{"compound": "single Ru atom adsorbed on clean RuO2(110)", "system": "before reaction with the surface", "method": "RPBE", "remark": "the same calculation in r2SCAN+rVV10 missed its lab check; the slab's magnetism may be an artefact", "binding energy relative to the free atom (positive = bound) [eV]": 3.02}
{"compound": "ordered PbZr0.5Ti0.5O3", "space_group": "#160", "system": "aluminum-on-lead substitution, lattice site of multiplicity 3 and Wyckoff letter a, bonded to 9 O, bond lengths averaging 2.77 Å", "method": "hybrid DFT (HSE06)", "remark": "the host's gap is unsure; not checked against measurements", "trap level Et − Ev (+1/0) [eV]": 3.06, "donor ionization energy (+1/0) [eV]": 0.87}
{"compound": "hydroxylated m-ZrO2(-111) slab with 4.5 bridge-bonded OH per nm² of surface", "system": "surface O atom (bonded to 2 H and Zr; donating an H bond to S; 0.5 Å above the adsorbate-free surface's top heavy atom) beside reacted HexSH (split into C6H13S (on Zr) and H (on O)), adsorbed at an areal density of 0.75/nm²", "method": "HSE06 ΔSCF on r²SCAN+rVV10 geometries", "remark": "its lab check passed, but had no case like this; other products may be lower", "O 1s XPS peak position on a binding-energy scale zeroed at the adsorbate-free surface's vacuum level and calibrated with one measured line [eV]": 537.92, "ΔEB(O 1s) relative to the substrate line [eV]": 3.29}
{"compound": "one S atom filling a single Rh vacancy 2.3 Å beneath the Al/Rh-terminated (110) facet of RhAl", "system": "S displaced from the lattice site after relaxation", "method": "rev-vdW-DF2", "remark": "this method missed its lab check on pure metals", "S_Rh defect formation energy with chemical potentials from gas-phase H2S minus H2 for S and the elemental solid for Rh [eV]": 2.66, "segregation energy ΔE_seg referenced to a like site 4.3 Å beneath the surface (negative values favour this site) [eV]": -0.89}